DFT results

formula, symmetry, theory, result
Mn2 O6 Si1, Pnnm, r²SCAN+U, K0 271 GPa
O7 Pd1 Ta2, C222_1, r²SCAN+rVV10, average volume per atom 11 Å³ per atom